Simulation summary

| Compound | Symmetry | Theory | Result |
|---|---|---|---|
| GeO8Ti3 | Cmmm | DFT (r2SCAN) | lattice constant a 6.428 Å; lattice constant b 6.440 Å; cell length c 5.878 Å |
| BaPd2Ge | R-3m | DFT (r2SCAN) | lattice constant a 4.406 Å; cell length c 16.77 Å; theoretical density 7.468 g/cm^3; ⟨dNN⟩ 2.766 Å; minimum distance between any two atoms 2.591 Å |